One HF molecule in SiO2 (amorphous, ordinary density, from bond switching) (at one cell's bottleneck, in a ring of 8 Si and 8 O atoms, centred 1.98 Å from the nearest atom of the undisturbed glass, closest contact H to O 1.60 Å) was studied in r2SCAN+rVV10 (remark: the glass is a bond-switching model), where its hop length equals 5.7 Å, its maximum net host-atom displacement Δr_max for the jump equals 0.1 Å, its Em of that single hop from its higher-energy site (coarser settings) equals 0.41 eV and its barrier height of that single hop above the lower of its two minima, at coarser numerical settings equals 0.67 eV.
Within r2SCAN+rVV10, one triplet O2 molecule in amorphous SnO2 (at one cell's bottleneck, in a ring of 5 Sn and 5 O atoms, centred 1.66 Å from the nearest atom of the undisturbed glass, closest contact O to O 2.20 Å) (remark: a learned potential made the glass; bonds of the glass change; the search can miss sites where the gas takes an electron or reacts; one of the path's saddles is unconfirmed, so the barrier may be too low) is found to have a hop length of 4.7 Å and a maximum net host-atom displacement Δr_max for the jump of 1.4 Å.
One Ar atom in amorphous Y2Si2O7 (at one cell's bottleneck, in a ring of 3 Y, 3 Si and 6 O atoms, centred 1.81 Å from the nearest atom of the undisturbed glass, closest contact Ar to O 2.54 Å) was studied in r2SCAN+rVV10 (remark: a learned potential made the glass; bonds of the glass change), where its hop length equals 3.3 Å, its maximum net host-atom displacement Δr_max for the jump equals 0.8 Å, its Em of that single hop from its higher-energy site (coarser settings) equals 0.09 eV and its barrier height of that single hop above the lower of its two minima, at coarser numerical settings equals 2.62 eV.
Within r2SCAN+rVV10, one He atom in WO3 glass (at one cell's bottleneck, centred 4.13 Å from the nearest atom of the undisturbed glass, closest contact He to O 4.14 Å) (remark: a learned potential made the glass; its cells are open ones, with large voids; the barrier is only a lower bound for its path; a lower path may be missing; the top is approximate, as no saddle converged) is found to have a hop length of 1.5 Å, a maximum net host-atom displacement Δr_max for the jump of 0.0 Å, an Em of that single hop from its higher-energy site (coarser settings) of 0.00 eV and a barrier height of that single hop above the lower of its two minima, at coarser numerical settings of 0.00 eV.